Calculated properties

silanol-terminated SiO2 (α-cristobalite, (101) face) with 4.9 single ≡Si–OH sites per nm², surface O atom (bonded to Si, and to Hf of the adsorbate; 0.1 Å above the adsorbate-free surface's top heavy atom) beside the adsorbed product of the step O-H* + HfCp2Me2 → O-Hf(C5H5)2Me* + CH4, surface coverage 0.61 nm⁻² by HSE06 ΔSCF on r²SCAN+rVV10 geometries (remark: its lab check passed, but had no case like this; the product may have lower forms) -> O 1s binding energy (referenced to the vacuum level of the adsorbate-free surface, calibrated to one measured line) 536.47 eV, O 1s chemical shift referenced to the substrate's own O 1s line -1.48 eV